Calculated properties

With PBEsol ΔSCF on r2SCAN+rVV10 geometries, we obtain for a surface Co atom (bonded to 9 Co, and to 2 C and Ru of the adsorbate; 0.3 Å above the adsorbate-free surface's top heavy atom) beside intact adsorbed RuCp2 on pristine Co(0001) (θ = 1.19 nm⁻²) (remark: its lab check passed, but had no case like this; partly dissociated, with a bond stretched by over 18%; its calibration, in a metal, may not carry over; at best metastable, as a reacted form is lower; about the mean of a spin-split line) a Co 2p3/2 core-level binding energy (CLBE, Fermi-level reference, aligned to one measured peak) of 778.28 eV.